| formula | space group | system | functional | result |
|---|---|---|---|---|
| LaNi4Cu | P-6m2 | +1% uniaxial strain along [0001] | CHGNet 0.3.0 (machine-learned potential) | E(ε) − E(0) 0.554 meV per atom; uniaxial stress σ (positive in tension) 1.151 GPa |
| ordered Mg2Si0.5Ge0.5 | R-3m | ε_biax = -0.8% in the (0001) plane | DFT-PBE | E(ε) − E(0) 1.143 meV per atom; ⟨σ∥⟩ (tension positive) -1.036 GPa |
| Cd3ZnS2Se2 | Pm | -0.75% uniaxial strain along [010] | Stillinger-Weber (force field) | E(ε) − E(0) 0.414 meV per atom; uniaxial stress σ (positive in tension) -0.709 GPa |
| Al3B5C | Amm2 | +1.5% biaxial strain in the (001) plane | PET-OMAD-S (machine-learned potential) | E(ε) − E(0) 5.148 meV per atom; ⟨σ∥⟩ (tension positive) 6.302 GPa |